[r2SCAN+rVV10] tetragonal Ru2Ni3CuAl6 in No. 99, neutral Ni antisite on the Cu site (NiCu), 48-atom simulation cell, with respect to the elemental phases: energy of formation = -0.75 eV
[PBEsol] tetragonal Sn3Si5Ge8 in No. 82, Si-site Ga (GaSi) (site 2 of 3), site fraction 1/10 (remark: doubtful: it relaxed to a cell whose proportions differ from the given one's by over 8%): substitutional energy = 0.05 eV
[HSE06] trigonal ZrRh3Zn2 in No. 164, neutral Zn antisite on the Zr site (ZnZr), periodic cell with 36 atoms: electronic density of states near the Fermi level (within about 0.4 eV) = 0.300 states/eV per atom
[PBEsol] tetragonal Ca4YIn5 in No. 123: average volume per atom = 26.9 Å³ per atom